NbRh₃(100) with a ZrPtGe(100) overlayer
functional: r²SCAN+rVV10
work of separation: 4.77 J/m²
shortest distance across: 2.51 Å
contact potential: -0.980 eV

Ta₃N₅(001) with a PrOCl(001) overlayer
functional: r²SCAN+rVV10
work of separation: 0.392 J/m²
shortest distance across: 2.74 Å
interface dipole: -0.581 eV